Simulation summary

Within revPBE, zinc-blende SiSn (+1% uniaxial deformation along [111]) is found to have an E_strain of 0.918 meV atom⁻¹ and a stress along the uniaxial loading direction (positive for tension) of 1.022 GPa. TiVO₄ in No. 65 (under uniaxial strain of -3% in the [001] direction, other dimensions fixed) was studied in SevenNet-l3i5 (machine-learned potential), where its E_strain equals 11.72 meV atom⁻¹ and its stress along the uniaxial loading direction (positive for tension) equals -12.22 GPa. Within PBE, RbO₃Cl in No. 160 (under uniaxial strain of +1.6% in the [11̄00] direction, other dimensions fixed) is found to have an E_strain of 0.113 meV atom⁻¹ and a stress along the uniaxial loading direction (positive for tension) of 0.455 GPa. InGaAlP₃ in No. 156 ((0001) plane strained biaxially by -2%) was studied in PET-OMat-S (machine-learned potential), where its E_strain equals 9.109 meV atom⁻¹ and its average of the two in-plane principal stresses (tension taken as positive) equals -3.322 GPa. NaCuS in No. 129 (+3% biaxial strain in (001), no Poisson relaxation) was studied in PET-MAD-S 1.6 (machine-learned potential), where its E_strain equals 10.67 meV atom⁻¹ and its average of the two in-plane principal stresses (tension taken as positive) equals 3.148 GPa. Within PET-OMat-S (machine-learned potential), SnSi₃CGe₃ in No. 8 ((100) plane strained biaxially by +1%) is found to have an E_strain of 2.316 meV atom⁻¹ and an average of the two in-plane principal stresses (tension taken as positive) of 1.802 GPa. Within TPSS, SnSi₆Ge₇ in No. 160 (+2% uniaxial deformation along [0001]) is found to have an E_strain of 3.487 meV atom⁻¹ and a stress along the uniaxial loading direction (positive for tension) of 2.537 GPa. Cd₄Se₃S in No. 221 ((001) plane strained biaxially by +2%) was studied in PET-OMAD-S (machine-learned potential), where its E_strain equals 7.191 meV atom⁻¹ and its average of the two in-plane principal stresses (tension taken as positive) equals 2.492 GPa. A freestanding sheet of HfMoS₄ (+0.75% in-plane biaxial strain) was studied in PET-OMat-S (machine-learned potential), where its E_strain equals 1.375 meV atom⁻¹ and its mean in-plane stress (σxx + σyy)/2 (negative in compression) equals 0.896 N/m. MgZnO₂ in No. 65 ((001) plane strained biaxially by -0.8%) was studied in PBE, where its E_strain equals 0.664 meV atom⁻¹ and its average of the two in-plane principal stresses (tension taken as positive) equals -1.043 GPa. Within rev-vdW-DF2, tetradymite-type Sb₂SeTe₂ (under uniaxial strain of +2.25% in the [112̄0] direction, other dimensions fixed) is found to have an E_strain of 3.664 meV atom⁻¹ and a stress along the uniaxial loading direction (positive for tension) of 1.668 GPa. SiO₂ (silicon(IV) oxide) in No. 5 ((001) plane strained biaxially by +1.5%) was studied in non-SCC DFTB (tight binding), where its E_strain equals 2.842 meV atom⁻¹ and its average of the two in-plane principal stresses (tension taken as positive) equals 1.867 GPa. Within PET-OMat-S (machine-learned potential), TiWO₅ in No. 31 ((010) plane strained biaxially by +1%) is found to have an E_strain of 3.573 meV atom⁻¹ and an average of the two in-plane principal stresses (tension taken as positive) of 4.119 GPa. Within MS2, zinc-blende beryllium selenide in No. 216 (-1% uniaxial deformation along [110]) is found to have an E_strain of 0.883 meV atom⁻¹ and a stress along the uniaxial loading direction (positive for tension) of -1.525 GPa. Within PBEsol, Nb₃AsP₂ in No. 8 ((010) plane strained biaxially by -1%) is found to have an E_strain of 2.921 meV atom⁻¹ and an average of the two in-plane principal stresses (tension taken as positive) of -2.864 GPa. Ga3AlP2As2 in Pm (-1.6% biaxial strain in the (001) plane) was studied in PBE, where its E_strain equals 5.778 meV atom⁻¹ and its average of the two in-plane principal stresses (tension taken as positive) equals -2.564 GPa.